crystal	symmetry	case	theory	remark	result
CuZn2AlTe4	I-42m	substitutional Pb on the Al site (Pb_Al), site fraction 1/5	DFT-r2SCAN	-	net spin magnetic moment per cell 1 μ_B; largest single-site spin moment (m_max) 0.105 μ_B
ordered CaZnSi0.5Ge0.5	P-6m2	neutral Zn vacancy (V_Zn) (next to 3 Si), cell size N_atoms = 24	DFT-r2SCAN	-	average outward relaxation of the first-neighbor shell around the defect 0.031 Å; largest host-atom relaxation distance 0.074 Å
TaRuCoZn	F-43m	(110) surface, 16.9 Å film	BLYP	doubtful: it includes the strain energy of another functional's geometry	specific surface energy 1.86 J/m^2
(100) K2NaNbSe4 surface	I-42m	slab thickness = 15.9 Å	TPSS	doubtful: it includes the strain energy of another functional's geometry	specific surface energy 0.12 J/m^2
BaMg2	P63/mmc	(10-10) surface, 5.7 Å film	DFT (LDA)	doubtful: it includes the strain energy of another functional's geometry	specific surface energy 0.73 J/m^2
Ti6W3CoNi2	Cmmm	-	DFT-PBEsol	-	DOS within ~0.4 eV of EF 0.902 states/eV per atom; VRH shear modulus G 63.70 GPa; Hill-averaged Young's modulus 171.8 GPa; highest zone-center phonon frequency of the computed cell 311.1 cm⁻¹; mixing energy relative to Ti2WCo and Ti2WNi in the P4/mmm structure 0.169 meV atom⁻¹; ν (Hill average) 0.348
LaZn2As2	-	(10-11) slab, approximately 10 Å thick, indexed in the ordered unit cell, with Li on the outermost Zn sites	DFT-PBEsol	-	average nearest-neighbour interatomic distance 2.601 Å; geometric thickness (center to center of the outermost atoms) 7.903 Å; substituent–host nearest-neighbor distance in the film 2.504 Å
Cs4FeO3	P-1	neutral Cs vacancy (V_Cs) (site 4 of 4), cell size N_atoms = 32	DFT-PBEsol	-	computed largest eigenvalue gap in the neighborhood of the Fermi level 0.242 eV; computed ε(lowest unoccupied) − ε(highest occupied) 0.242 eV